Computed values

- Y$_3$Ir$_3$Al in Cmcm: r2SCAN mean Y Bader volume 15.3 Å3, mean Ir Bader volume 29.7 Å3, mean Al Bader volume 9.3 Å3
- V$_{12}$NiPt$_3$ in Pmmm: r2SCAN volume per atom 13 Å³ per atom
- SrPt$_3$As in I4mm: r2SCAN As quadrupolar coupling constant C$_Q$ (absolute value) 36.6 MHz, position of the highest-frequency peak in the arsenic NQR spectrum 18.3 MHz
- AgRhS$_2$ in P3m1: r2SCAN shifted to the HSE06 gap long-wavelength index of refraction 3.55, high-frequency dielectric constant ε$_∞$ 12.6, refractive index n (λ = 589 nm) 5.36, zero-frequency electronic birefringence Δn(0) 0.179, refractive-index anisotropy at 589 nm 0.116, energy at which direct absorption first reaches 1 per micrometre 1.84 eV